r2SCAN+rVV10 run on Hg2InCl [Cmcm] (remark: elastically unstable) finished: single-crystal elastic constant C44 = 0.9 GPa, single-crystal elastic constant C55 = 17.3 GPa, single-crystal elastic constant C66 = -2.9 GPa
r²SCAN run on Cs3Mg2HgF9 [P-3m1] finished: dNN(Mg–F) = 2.04 angstrom, dNN(Hg–F) = 2.34 angstrom, dNN(Cs–F) = 3.01 angstrom
r²SCAN run on Hf2ZrAlN [Cmcm] finished: real part of the dielectric function at 633 nm = 6.2, imaginary dielectric function ε2(633 nm) = 18
r²SCAN run on SnZrSb [P4/nmm, No. 129] finished: average interband ε₂ between 800 and 2500 nm = 16